Simulation summary

r²SCAN+D3(BJ) gives ZrGeO<sub>4</sub> [I4<sub>1</sub>/amd, no. 141] a CBM effective mass of 0.67 m_0.
GGA-PBEsol gives wurtzite ZnS ((10-10) in-plane biaxial strain of +2%) an energy difference ΔE with respect to the unstrained lattice of 6.200 meV atom⁻¹ and a mean in-plane stress (negative in compression) of 2.710 GPa.